Computed values

crystal & space group & functional & elastic Debye temperature θ$_{D}$ [K] \\
\hline
Hf2PdTe6 & R-3 & PET-OMAD-S (machine-learned potential) & 131.5 \\